First-principles data

compound	system	method	remark	result
β-Si3N4(0001) terminated with 6.0 NH2/nm² and 6.0 NH/nm²	etch step (*N)2(*NH)SiF + HF(g) + HF(g) → (*N)(*NH)SiF2 + *NH + HF(g) (HF breaking the Si-N back bond (to *N), with a second HF as the proton's relay), 1.50 nm² surface cell	ωB97M-V//r2SCAN+rVV10 with a CCSD(T) cluster correction	not checked against measurements; a better way to the gas may need less	product desorption energy 0.32 eV
(10-14)-oriented NiCl2 surface	ligand transfer Cl* + SiI(CH3)3 → I* + SiCl(CH3)3, which hands I to a top Ni atom (originally bonded to 5 Cl), 1.44 nm² surface cell	RPBE//r2SCAN+rVV10	not checked against measurements; includes a rearrangement after desorption	product desorption energy -1.00 eV
GaN(0001), with OH on three in four of the top Ga atoms and H2O on the rest	reaction O-H* + Ti(NMe2)4 → O-Ti(NMe2)3* + HNMe2 (first ligand exchange), 1.05 nm² surface cell	HSE06-D3(BJ)//r2SCAN+rVV10	not checked against measurements; includes a rearrangement after desorption; other bonds change too; the polar slab has an unscreened field	desorption energy of the gaseous product -1.12 eV
otherwise clean Si(001)-2×1	reaction CH3* + H* → CH4(g) (recombinative desorption) at facing atoms of two dimer rows (Si-CH3 and Ge-H), 2.36 nm² supercell	rev-vdW-DF2//r2SCAN+rVV10	not checked against measurements; a bare dimer is flat rather than buckled in some state; a structure isn't fully relaxed; includes a rearrangement after desorption	desorption energy of the gas-phase product -0.70 eV
Si(100)-(2×1) passivated with one Cl per dimer atom (two per dimer)	etch step (*Ge)SiCl3 + *Si-Cl → *Ge-*Si + SiCl4(g), where the two that stay were already bonded before the step (SiCl4 leaving, with a neighbour's Cl; once the site has reacted with 2 Cl2; Ge in place of two of the site's Si neighbours), 1.18 nm² surface cell	r2SCAN+rVV10	this method missed its lab check on desorption; a better way to the gas may need less; includes the strain of a crowded layer	product desorption energy -0.01 eV